Calculated properties

We ran DFT (r2SCAN) on oxygen on the nitrogen site (ON) in a sheet of ZrNCl (1 in 8) and found that its lattice parameter a is 3.561 Å, its lattice parameter b is 4.150 Å, its thickness between the outermost atoms is 5.603 Å, its average distance from the dopant site to its 4 nearest neighbors is 2.201 Å and its relative change in area per atom is 1.097 %.